First-principles data

We ran HSE03 on the (110) surface of Rh8Ni (space group I4/mmm) (5.6 Å film) and found that its work function is 4.92 eV.
We ran r2SCAN-L on orthorhombic Ti3Pt2Si3 (space group Cmcm, No. 63) and found that its density of states within about 0.4 eV of the Fermi level is 0.597 states/eV per atom.
We ran HSE12 on AuAg4In (space group Cmmm) and found that its calculated band gap is 0.00 eV.
We ran r2SCAN+rVV10 on the (10-10) facet of hexagonal ScZr2Zn6 (space group P6/mmm, No. 191) (slab thickness = 19.2 Å) and found that its work function is 4.50 eV.